First-principles data

| Formula | Symmetry | Case | Functional | Remark | Copper interstitial migration energy along the most favorable pathway (HSE06) [eV] |
|---|---|---|---|---|---|
| monoclinic Mg$_{15}$V$_{2}$O$_{18}$ | C2/m | ion: Cu, by: interstitial, directions: 1 | a search for hops corrected in HSE06 (with a learned potential, which alone relaxed some or all structures) | - | 3.36 |
| tetragonal BeB$_{2}$O$_{4}$ | I$\bar{4}$2d | - | HSE06 (on a learned potential's structures, which DFT didn't relax again where its forces were small, with any size correction from that potential's own relaxations, and in HSE06's lattice) | here with no correction for the supercell's size | 0.96 |
| alpha-alumina | - | ion: Cu, by: interstitial, directions: 1 | HSE06 (on a learned potential's structures, which DFT didn't relax again where its forces were small, with any size correction from that potential's own relaxations, and in HSE06's lattice) | - | 1.88 |
| monoclinic Ba$_{5}$Ta$_{4}$O$_{15}$ | C2/m | ion: Cu, by: interstitial, directions: 1 | HSE06 (on a learned potential's structures, which DFT didn't relax again where its forces were small, with any size correction from that potential's own relaxations, and in HSE06's lattice) | - | 4.09 |